HSE06 on r2SCAN geometries gives V-doped Si₃Ge (P-4m2, 2.08% of Si sites substituted, 7.5×10²⁰ cm⁻³) (ordered alloy, periodic array of neutral dopants, site beside 2 Si and 2 Ge, at the undoped r2SCAN lattice, site symmetry mm2, no spin-orbit coupling) (remark: not checked against measurements; another form is close in energy, and other methods may prefer it) an energy of the conduction valley at 0.33 of the way from Γ to Z relative to the band edge (undoped host) of 0.179 eV and a change on doping in the energy of the conduction valley at 0.33 of the way from Γ to Z relative to the band edge of -0.027 eV.
r²SCAN gives Si₃Ge:Pb (P-4m2, [Pb] = 3.8×10²⁰ cm⁻³, 1.04% of Si sites) (ordered alloy, periodic array of neutral dopants, site beside 2 Si and 2 Ge, at the undoped r2SCAN lattice, site symmetry mm2, no spin-orbit coupling) (remark: not checked against measurements; another form is close in energy, and other methods may prefer it) an energy of the conduction valley at 0.33 of the way from Γ to Z relative to the band edge (undoped host) of 0.189 eV and a change on doping in the energy of the conduction valley at 0.33 of the way from Γ to Z relative to the band edge of -0.003 eV.